First-principles data

- Cs2LiCdF6 [No. 225]: r2SCAN energy of formation -2.56 eV per atom
- Ti2Ge [P4/nmm]: HSE06 (remark: doubtful: it includes the strain energy of another functional's geometry) energy of formation -0.63 eV per atom
- Fe8Si [No. 139]: LDA (remark: doubtful: it includes the strain energy of another functional's geometry) energy of formation -0.23 eV per atom
- Cd2Zn4S3Se3 [Cm]: r²SCAN+rVV10 (remark: doubtful: it includes the strain energy of another functional's geometry) energy of formation -0.84 eV per atom
- Sc3Se [No. 63]: TM energy of formation -0.86 eV per atom
- Ca2IrRhSi2 [No. 11]: TM (remark: doubtful: it includes the strain energy of another functional's geometry) energy of formation -0.82 eV per atom
- ordered TiMoSe3.5Te0.5 [No. 6]: rev-vdW-DF2 energy of formation -0.73 eV per atom
- Ta4ZnGaC2 [No. 187]: r2SCAN energy of formation -0.53 eV per atom
- Zr2MoB6 [No. 191]: SG4 (remark: doubtful: it includes the strain energy of another functional's geometry) energy of formation -0.84 eV per atom
- Ta2MoCo9 [P-3m1]: r2SCAN energy of formation 0.01 eV per atom
- LaScPd5PtSi [No. 8]: SevenNet-l3i5 (machine-learned potential) energy of formation -0.90 eV per atom
- ordered Rb0.5K0.5Cl [No. 225]: r2SCAN energy of formation -2.18 eV per atom